First-principles data

| crystal | symmetry | case | method | remark | result |
|---|---|---|---|---|---|
| Mg2Zn3O5 | Imm2, #44 | +2% [100] uniaxial strain | PBE+D3(BJ) | doubtful | hole mass (harmonic mean over directions) 1.401 m_e |
| CoNiI4 | C2/m, #12 | - | rev-vdW-DF2 | - | lattice constant a 13.00 Å; lattice constant b 3.877 Å; lattice constant c 6.695 Å; density 6.251 g/cm³; mean distance to the nearest neighbour 2.660 Å; β of the conventional cell 100.1 ° |